Calculations on Pd2 Si2 Zr1 in No. 139 with r²SCAN yield a calculated energy gap of 0.0 eV.

With GGA-PBEsol, we obtain for ordered MgSe0.8Te0.2 in No. 160 a lowest q = 0 optical phonon frequency ν_opt (minus sign if imaginary) of 28.16 1/cm, an ε∞ (isotropic average) of 4.993 and a mean long-wavelength refractive index of 2.235.

With rVV10, we obtain for Ga2 Sb2 Se1 Te5 in No. 8 a lowest q = 0 optical phonon frequency ν_opt (minus sign if imaginary) of 15.75 1/cm.

With r2SCAN+rVV10, we obtain for Co4 Ni1 Pd1 Y6 in No. 139 (+2.4% uniaxial strain along [100], other dimensions held) a near-Fermi-level density of states (DOS, window half-width ≈ 0.4 eV) of 0.480 states/eV per atom, a degree of spin polarisation around EF of 17.96 % and a maximum atom-resolved spin moment of 1.395 Bohr magnetons.

With GGA-PBEsol, we obtain for Cu2 Ni1 Sr1 in No. 166 an electron-phonon resistivity at 300 K of 8 uOhm cm.

With HSE, we obtain for Al1 Zn3 in No. 12 (remark: without LO-TO splitting) a top zone-centre optical mode of 271 1/cm.

With r²SCAN, we obtain for CsKRb2Li4Te4 in I4mm a static k value of 8.

Calculations on Sr3WO6 in C2/m with r²SCAN yield a volume per atom of 15 A^3/atom.

With DFT-LDA, we obtain for nickel carbodiimide (NiCN2) in No. 166 (-4.5% biaxial strain in the (0001) plane) a net spin moment of 0.0 μB/atom.

With DFT-LDA, we obtain for strontium metaphosphate (SrP2O6) in No. 162 an average electron effective mass of 0.54 m₀.

Calculations on Au2 Ba1 Pd1 in No. 166 with DFT-LDA yield a volume per atom of 24 A^3/atom.

Calculations on yttrium(III) selenide (Y2Se3) in No. 15 with vdW-DF3-opt1 yield a formation energy from the elements of -1.9 eV atom⁻¹.

Calculations on Ga5AlSb6 in P3m1 with HSE (remark: doubtful: it includes the strain energy of another functional's geometry) yield a formation energy from the elements of -0.3 eV atom⁻¹.

With r2SCAN+SOC, we obtain for Ir1 N2 Pt1 Sr2 in No. 47 a calculated energy gap of 0.0 eV.

With GGA-PBEsol, we obtain for Al1 Pt1 Ru1 Zn1 in No. 216 a K0 of 216 GPa.

With GGA-PBEsol, we obtain for ordered VGe0.5Si1.5 in No. 38 an electron-phonon resistivity at 300 K of 11 uOhm cm.

With DFT-LDA, we obtain for Au1 Mo1 V2 in No. 129 a calculated energy gap of 0.0 eV.

With r²SCAN, we obtain for Ga1 Si1 Ti1 in No. 63 (+2.4% biaxial strain in the (001) plane, other dimensions held) a near-Fermi-level density of states (DOS, window half-width ≈ 0.2 eV) of 0.502 states/eV per atom, a strain-induced change in total energy of 14.19 meV atom⁻¹ and an average in-plane stress (σxx + σyy)/2 (tensile > 0) of 5.931 GPa.

Calculations on ordered Mg0.2Cd0.8Te in No. 82 with r²SCAN (remark: without LO-TO splitting) yield a top zone-centre optical mode of 242 1/cm.

Calculations on Ba3Sr5Si16 in Pm with vdW-DF3-opt1 (remark: doubtful: it includes the strain energy of another functional's geometry) yield a formation energy from the elements of -0.4 eV atom⁻¹.

With r²SCAN, we obtain for In4AlP5 in Imm2 an ε∞ (isotropic average) of 9.080 and a mean long-wavelength refractive index of 3.013.

With GGA-PBEsol, we obtain for Ge2 N1 P3 in No. 4 a near-Fermi-level density of states (DOS, window half-width ≈ 0.4 eV) of 0.172 states/eV per atom, a GH of 41.28 GPa, a Young's modulus (Voigt–Reuss–Hill average) of 103.2 GPa, an ω_max(Γ) of the simulation cell of 769.3 1/cm, a VRH Poisson's ratio of 0.251 and a longitudinal acoustic velocity (polycrystalline average) of 5.335 km/s.

Calculations on Mg1 S2 Se2 Te2 Zn5 in No. 5 with HSE yield an ω_max(Γ) of the simulation cell of 323.2 1/cm and a ΔH_mix relative to Mg3SSeTe (Imm2) and Zn3SSeTe (Imm2) of -8.496 meV atom⁻¹.

Calculations on ordered Mg0.5Zn0.5O in No. 123 (-3% uniaxial strain along [110]) with GGA-PBEsol yield a lowest q = 0 optical phonon frequency ν_opt (minus sign if imaginary) of 166.8 1/cm, an average lattice thermal conductivity at 300 K of 17.90 W/(m·K), a κL (⊥ c, 300 K) of 19.25 W/(m·K), a κL,c(300 K) of 15.20 W/(m·K) and an average κL at 300 K (isotopically pure) of 18.40 W/(m·K).

With MACE-MPA-0+D3(BJ) (machine-learned potential), we obtain for solid hydrogen peroxide (HO) in P41212 (at 6 GPa) a lowest q = 0 optical phonon frequency ν_opt (minus sign if imaginary) of 101.3 1/cm.

Calculations on VCu2 in Immm with MACE-MPA-0 (machine-learned potential) yield a K0 of 150 GPa.

Calculations on F6 Na1 Ru1 in No. 148 with r²SCAN (remark: without LO-TO splitting) yield a top zone-centre optical mode of 659 1/cm.

Calculations on Pb4SbBiO in I4mm with GGA-PBEsol yield a formation energy from the elements of -0.2 eV atom⁻¹.

With GGA-PBEsol, we obtain for C4 Hf3 V1 in No. 139 a K0 of 257 GPa.

With GGA-PBEsol, we obtain for TaNiGa in F-43m (+1% biaxial strain in the (001) plane) a volume per atom of 15 A^3/atom.

Calculations on Cu2 Mg1 Se1 Si1 Te3 in No. 8 with PET-MAD-S 1.6+D3(BJ) (machine-learned potential) yield a volume per atom of 26 A^3/atom.

Calculations on Ga2 In2 S1 Se3 in No. 160 with BEEF-vdW yield an average electron effective mass of 0.16 m₀.